## Zn₃La₂Mg₃ (R3m)
GGA-PBEsol results
B_0: 53 GPa

## Hf2Ir (I4/mmm)
GGA-PBEsol results
B_0: 178 GPa

## HfPtGa6 (R-3m)
SevenNet-l3i5 (machine-learned potential) results
remark: doubtful: it relaxed to a cell whose proportions differ from the given one's by over 8%
B_0: 83 GPa

## NiRu₄V₃ (I4/mmm)
GGA-PBEsol results
B_0: 273 GPa